Formula, Space group, Case, Theory, Remark, Result
monoclinic hafnium(IV) oxide, "P2₁/c, No. 14", "sulfur at the oxygen position adjacent to the oxygen vacancy (S_O–V_O), O sites: CN = 3 to Hf, d_avg = 2.08 Å, and CN = 3 to Hf, d_avg = 2.08 Å, M = 1 μB (q = +1), 0 μB (q = 0), metastable at q = 0", r²SCAN, -, mass-weighted displacement ΔQ between the charge states (+1/0) 3.18 amu^½ Å; largest displacement of an atom between the charge states (+1/0) 0.14 Å
wurtzite AlN, P63mc, "Pd on Al's site, net spin 1 μB at charge -2 and 0 μB at charge -3", HSE, -, mass-weighted displacement ΔQ between the charge states (-2/-3) 4.14 amu^½ Å; largest displacement of an atom between the charge states (-2/-3) 0.35 Å
beta-Si3N4, P63/m, "Tc on Si's site, net spin 0 μB at charge -1 and 1 μB at charge -2", DD-r²SCAN, -, mass-weighted displacement ΔQ between the charge states (-1/-2) 2.15 amu^½ Å; largest displacement of an atom between the charge states (-1/-2) 0.21 Å
low quartz (silicon(IV) oxide), -, "aluminum at the silicon position adjacent to fluorine in an interstitial position (Al_Si–Fᵢ), spin state with total moment 1 μB for defect charge +1 and 0 μB for defect charge 0", DD-r²SCAN, the same atoms are lower as another defect, mass-weighted displacement ΔQ between the charge states (+1/0) 2.20 amu^½ Å; largest displacement of an atom between the charge states (+1/0) 0.17 Å